DFT results

r2SCAN+DMFT at 600 K with a fixed double counting, paramagnetic run on Nb2MnH2 [No. 147], double counting: fixed, bands: r2scan, kelvin: 600 finished: Eg (DMFT, paramagnetic) = 0.0 eV, maximum persistent local magnetic moment along one axis in the paramagnetic state (DMFT) = 3.56 Bohr magnetons, largest single-axis instantaneous local moment from dynamical mean-field theory = 3.76 Bohr magnetons
r2SCAN+DMFT at 1200 K, paramagnetic run on Ti2Si2O7 [No. 14], double counting: following, bands: r2scan, kelvin: 1200 finished: Eg (DMFT, paramagnetic) = 2.1 eV, maximum persistent local magnetic moment along one axis in the paramagnetic state (DMFT) = 0.98 Bohr magnetons, largest single-axis instantaneous local moment from dynamical mean-field theory = 1.28 Bohr magnetons
PBEsol+DMFT at 600 K with a fixed double counting, paramagnetic run on CoPdGe [Cmcm], double counting: fixed, bands: pbesol, kelvin: 600 finished: Eg (DMFT, paramagnetic) = 0.0 eV, DMFT mass enhancement 1/Z = 2.24, γ_DMFT per f.u. = 21.4 mJ/(mol K²), maximum persistent local magnetic moment along one axis in the paramagnetic state (DMFT) = 0.69 Bohr magnetons, largest single-axis instantaneous local moment from dynamical mean-field theory = 1.51 Bohr magnetons
r2SCAN+DMFT at 600 K with a fixed double counting, paramagnetic run on Fe7CoRh6 [P4/mmm] finished: Eg (DMFT, paramagnetic) = 0.0 eV, largest single-axis instantaneous local moment from dynamical mean-field theory = 2.95 Bohr magnetons, maximum persistent local magnetic moment along one axis in the paramagnetic state (DMFT) = 2.78 Bohr magnetons
r2SCAN+DMFT at 600 K with J = 0.9 eV and a fixed double counting, paramagnetic run on TiMn2 [No. 194], j: 0.9, double counting: fixed, bands: r2scan, kelvin: 600 finished: Eg (DMFT, paramagnetic) = 0.0 eV, maximum persistent local magnetic moment along one axis in the paramagnetic state (DMFT) = 1.12 Bohr magnetons, largest single-axis instantaneous local moment from dynamical mean-field theory = 2.42 Bohr magnetons
r2SCAN+DMFT at 600 K with a fixed double counting, paramagnetic run on ZrNb3Mn4Si4 [No. 6], double counting: fixed, bands: r2scan, kelvin: 600 finished: Eg (DMFT, paramagnetic) = 0.0 eV, maximum persistent local magnetic moment along one axis in the paramagnetic state (DMFT) = 1.79 Bohr magnetons, largest single-axis instantaneous local moment from dynamical mean-field theory = 2.52 Bohr magnetons
r2SCAN+DMFT at 600 K with U = 4 eV and a fixed double counting, paramagnetic run on Ni2Pd3Cu2Au [No. 115], u: 4.0, double counting: fixed, bands: r2scan, kelvin: 600 finished: Eg (DMFT, paramagnetic) = 0.0 eV, maximum persistent local magnetic moment along one axis in the paramagnetic state (DMFT) = 0.39 Bohr magnetons, largest single-axis instantaneous local moment from dynamical mean-field theory = 1.03 Bohr magnetons
r2SCAN+DMFT at 600 K with a fixed double counting, paramagnetic run on SmCr2Si2 [I4/mmm], double counting: fixed, bands: r2scan, kelvin: 600 (remark: 4f levels left out; 4f moments left out) finished: Eg (DMFT, paramagnetic) = 0.0 eV, maximum persistent local magnetic moment along one axis in the paramagnetic state (DMFT) = 0.97 Bohr magnetons, largest single-axis instantaneous local moment from dynamical mean-field theory = 2.19 Bohr magnetons
PBEsol+DMFT at 600 K with a fixed double counting, paramagnetic run on NbMnC2 [No. 166], double counting: fixed, bands: pbesol, kelvin: 600 finished: Eg (DMFT, paramagnetic) = 0.0 eV, maximum persistent local magnetic moment along one axis in the paramagnetic state (DMFT) = 1.70 Bohr magnetons, largest single-axis instantaneous local moment from dynamical mean-field theory = 2.39 Bohr magnetons
r2SCAN+DMFT at 600 K with a fixed double counting, paramagnetic run on Mn2CoGe [No. 119], double counting: fixed, kelvin: 600 finished: Eg (DMFT, paramagnetic) = 0.0 eV, largest single-axis instantaneous local moment from dynamical mean-field theory = 3.02 Bohr magnetons
PBEsol+DMFT at 600 K with a fixed double counting, paramagnetic run on Nb2FeB2 [No. 127], double counting: fixed, bands: pbesol, kelvin: 600 finished: Eg (DMFT, paramagnetic) = 0.0 eV, maximum persistent local magnetic moment along one axis in the paramagnetic state (DMFT) = 1.65 Bohr magnetons, largest single-axis instantaneous local moment from dynamical mean-field theory = 2.21 Bohr magnetons
PBEsol+DMFT at 600 K with a fixed double counting, paramagnetic run on Ti2Co3CuGa2 [Pn-3m], double counting: fixed, bands: pbesol, kelvin: 600 finished: Eg (DMFT, paramagnetic) = 0.0 eV, DMFT mass enhancement 1/Z = 1.69, γ_DMFT per f.u. = 31.9 mJ/(mol K²), maximum persistent local magnetic moment along one axis in the paramagnetic state (DMFT) = 0.38 Bohr magnetons, largest single-axis instantaneous local moment from dynamical mean-field theory = 1.59 Bohr magnetons
PBEsol+DMFT at 600 K with a fixed double counting, paramagnetic run on fct FePt, double counting: fixed, bands: pbesol, kelvin: 600 finished: Eg (DMFT, paramagnetic) = 0.0 eV, maximum persistent local magnetic moment along one axis in the paramagnetic state (DMFT) = 2.66 Bohr magnetons, largest single-axis instantaneous local moment from dynamical mean-field theory = 2.87 Bohr magnetons
r2SCAN+DMFT at 600 K with a fixed double counting, paramagnetic run on Fe6H [No. 129], double counting: fixed, kelvin: 600 finished: Eg (DMFT, paramagnetic) = 0.0 eV
PBEsol+DMFT at 600 K, paramagnetic run on HoCu2O4 [No. 15], double counting: following, kelvin: 600 (remark: 4f levels left out; 4f moments left out) finished: Eg (DMFT, paramagnetic) = 0.0 eV, maximum persistent local magnetic moment along one axis in the paramagnetic state (DMFT) = 0.70 Bohr magnetons, largest single-axis instantaneous local moment from dynamical mean-field theory = 0.91 Bohr magnetons
PBEsol+DMFT at 600 K with a fixed double counting, paramagnetic run on ThFe2B2 [No. 180] finished: Eg (DMFT, paramagnetic) = 0.0 eV, DMFT mass enhancement 1/Z = 1.30, γ_DMFT per f.u. = 8.0 mJ/(mol K²), largest single-axis instantaneous local moment from dynamical mean-field theory = 1.72 Bohr magnetons, maximum persistent local magnetic moment along one axis in the paramagnetic state (DMFT) = 0.22 Bohr magnetons